First-principles data

monoclinic HfO2 (P21/c), Ba on Hf's site next to a vacancy of O, charge -3, spin 1/2, on the O site with 3 Hf at a mean 2.08 Å, about C1 symmetry, nucleus: Hf with 6 O at 2.15 to 2.41 Å, with the most spin
functional: PBEsol on HSE06 geometries
remark: hardly checked against measurements for such a metal; the orbital term is left out, and may be large; the isotropic part lacks core polarization
A_iso(¹⁷⁷Hf): 148 MHz
dipolar ¹⁷⁷Hf hyperfine coupling constant T (A∥ = a_iso + 2T): -8.94 MHz